First-principles data

Calculations on the aqueous-phase hydrolysis of the Ga-P linkage by water in the Ga(OH)$_{2}$(H$_{2}$O)-PH$_{2}$ cluster representing GaP (6 extra explicit H2O, pure water, hydrolysis reaction) with LC-ωPBE-D3(BJ)/SMD//B3LYP-D4 (remark: this method missed its lab check; includes the metal's uptake of water; the metal may hold too few waters) yield a Gibbs energy of the reactant complex relative to the separated reactants (25 °C) of -9.9 kJ/mol, a Gibbs energy of the first transition state relative to the separated reactants (2 H transfers, 25 °C) of 41.3 kJ/mol, a Gibbs energy of the intermediate relative to the separated reactants (with the bond whole and no new group other than water on the metal, 25 °C) of 8.3 kJ/mol and a Gibbs energy of the product complex relative to the separated reactants (25 °C) of -19.4 kJ/mol.
Calculations on polar orthorhombic (Pca21) Hf$_{0.5}$Zr$_{0.5}$O$_{2}$ with Ce on 6.25% of the cation sites (ε = -2% (biaxial), (111) film, Hf$_{15}$Zr$_{15}$Ce$_{2}$O$_{64}$ SQS supercell, uniform P reversal along the tetragonal-mediated path) with LDA (remark: the same calculation in r2SCAN+rVV10 missed its lab check; real films switch at far lower fields) yield an intrinsic coercive field from the path's steepest slope (forward) of 8.8 MV/cm and an intrinsic coercive field from the path's steepest slope (backward) of 10.0 MV/cm.
Calculations on Mo growth on Mo(110) by thermal ALD with alternating pulses of Mo(acac)3 and N$_{2}$O (doses: 10 Pa for 2 s then 100 Pa for 10 s, with 5 s purges, acac: acetylacetonate) with a mean-field microkinetic model on optB88-vdW//rev-vdW-DF2 (worse than guessing on published processes) (remark: this model missed its lab check; the precursor already loosens a ligand as it lands; the model has no sink for the precursor's carbon, so any that stays limits growth; saturation is unsure, as dense layers rebuild the surface; no growth of Mo, with solid MoO2 favoured; that may be false, as this functional puts deposition too far uphill) yield a net Mo growth per cycle (100 °C) of 0.00 atoms/nm², a net Mo growth per cycle (200 °C) of 0.00 atoms/nm² and a net Mo growth per cycle (300 °C) of 0.00 atoms/nm².
With LAK on r²SCAN geometries, we obtain for an O atom (neighbours Zn at 1.87 Å (which has 4 O), Zn at 1.97 Å (4 O), In at 2.06 Å (5 O); 2.54 Å from the defect) at interstitial H (charge 0; as H on metal; nearest metals Zn at 1.7 Å, In at 2.2 Å, Zn at 2.5 Å, Ga at 2.8 Å and In at 3.1 Å) in low-density a-InGaZnO$_{4}$ model with ρ = 5.24 g·cm⁻³ (remark: a learned potential made the glass; the structure isn't a minimum in HSE06; this form is never the stable one in HSE06) a net s spin on the atom (in its PAW sphere) of 0.004 electrons and a net p spin on the atom (in its PAW sphere) of 0.096 electrons.
With r²SCAN molecular dynamics, we obtain for the recoil ejection of Cl from the surface of surface obtained by adding 2.8 Cl atoms per nm² to the bare (100) face of TiN (T = 0 K, cell area A = 0.71 nm², E$_{recoil}$ = 4.378 eV, outward and ⊥ surface, outermost Cl bound to 1 surface Ti, single trajectory) (remark: the fragment may still share charge with the slab where its flight was stopped) a greatest force pulling the Cl back of 2.00 eV/Å, a rise of the Cl at the greatest force of 0.59 Å, an angle of its flight from the normal (as the Cl comes clear) of 0 degrees, a kinetic energy of its lateral motion (as the Cl comes clear) of 0.00 eV, a kinetic energy of the slab (as the Cl comes clear) of 0.26 eV and a largest displacement in the slab (as the Cl comes clear) of 0.17 Å.
Calculations on one H2O molecule in densified a-SiO$_{2}$ (at rest in the deepest energy well of a single cell, centered 2.06 Å from the closest atom of the undisturbed matrix, with a closest contact of 1.47 Å between H and O) with r²SCAN+rVV10 (remark: the glass is a bond-switching model) yield a Bader charge of the molecule of -0.03 e, a longest bond length in the molecule of 0.998 Å, a largest displacement of an atom of the glass of 0.32 Å and a strain energy of the glass of 1.30 eV.
With r2SCAN, we obtain for an O atom (bonded to 1 Ga and 3 Zn; 2.98 Å from the defect) at interstitial H (charge -1; as H on metal; nearest metals Ga at 1.6 Å, In at 2.2 Å, Zn at 2.5 Å, In at 3.4 Å and Ga at 3.5 Å) in In-Ga-Zn oxide (amorphous, 1:1:4 metal atomic ratio) (remark: such values missed their lab check; a learned potential made the glass; usually not the lowest form at this charge; includes a lasting rearrangement of the glass) a quadrupole coupling C_Q of ¹⁷O of 2.42 MHz and a field-gradient asymmetry η of 0.82.
With rev-vdW-DF2, we obtain for the transition state for H diffusion into Ru(0001) (H at 1.7 at./nm², between its strongest binding sites on the surface and within 2.15 Å below it) a largest displacement of a host atom of 0.13 Å and a strain energy of the host lattice of 0.28 eV.
Calculations on the 180° domain wall on the (110) plane in tetragonal BaTiO$_{3}$ (-1% epitaxial strain, polar axis along the film normal) with PBEsol (remark: the same calculation in r2SCAN+rVV10 missed its lab check) yield a wall width 2ξ of a tanh profile of 3.2 Å.
With dielectric-dependent r²SCAN hybrid on r²SCAN geometries, we obtain for the 30° Shockley partial dislocation in C (space group Fd-3m, no. 227) (Burgers vector 1/6⟨112⟩, line along ⟨110⟩, glide plane (111), core structure: shuffle set, without the glide set's core column, dipole array with cores 12 Å apart) (remark: the same calculation in HSE06 missed its lab check) a highest filled level above the bulk valence band (with a bulk gap of 5.59 eV) of 0.36 eV and a lowest empty level above the bulk valence band (with a bulk gap of 5.59 eV) of 3.37 eV.
With r2SCAN, we obtain for a hydrogen–scandium defect pair (H$_{i}$–Sc$_{Hf}$) in monoclinic HfO$_{2}$ (space group P2$_{1}$/c, no. 14) (charge 0, C1 symmetry, local vibrational mode: the 2nd highest of 3, a bend or wag of H across its bond to O) a harmonic wavenumber of 968 cm-1 and a harmonic wavenumber (¹⁸O in place of ¹⁶O at an O 0.98 Å from the defect's H) of 966 cm-1.
Calculations on hydroxylated anatase TiO2(001), with 4.7 terminal OH per nm², after adsorbing 3.1 HCl per nm² (1.28 nm² cell) with r²SCAN+rVV10 yield a mean Bader charge (added Cl bonded to 1 Ti) of -0.68 e and a mean Cl-Ti bond length (added Cl bonded to 1 Ti) of 2.449 Å.
With PBE0-D3(BJ)//ωB97X-D3(BJ), we obtain for the gas-phase dissociative ionization e⁻ + SbS2 → SbS⁺ + S + 2 e⁻ (remark: not checked against measurements) a thermochemical threshold energy at 0 K of 10.37 eV.
Calculations on the dissociation step *H$_{2}$ → 2 *H on the (111) facet of NiSi terminated by both Ni and Si with harmonic transition-state theory on optB88-vdW//rev-vdW-DF2 (remark: the same calculation in rev-vdW-DF2 missed its lab check on barriers) yield a log10 of the forward rate constant in s⁻¹ (200 °C) of 7.1, a log10 of the forward rate constant in s⁻¹ (300 °C) of 7.5, a log10 of the forward rate constant in s⁻¹ (400 °C) of 7.7, a log10 of the backward rate constant in s⁻¹ (300 °C, per site at unit coverages) of 1.5 and a log10 of the reaction probability per collision from the gas (300 °C) of -3.3.
Calculations on V_O containing one H in amorphous In_1Ga_4Zn_1O_x (0 charge state, H–Ga bond lengths 1.82 Å and 1.85 Å, shortest H···O distance 2.64 Å) with r2SCAN (remark: a learned potential made the glass) yield a Bader charge of H of -0.47 e.
Calculations on the ligand transfer F* + BBr3 → Br* + BFBr2, which hands Br to a top Al atom (originally bonded to 3 O and 3 F) on fluorinated alpha-Al$_{2}$O$_{3}$(0001), 15.3 F/nm² (A = 1.37 nm² per surface cell) with ωB97M-V//r²SCAN+rVV10 (remark: not checked against measurements; a surface atom is also pulled from its site) yield a reaction energy (from the separated reactants to the adsorbed products, before desorption) of 1.55 eV.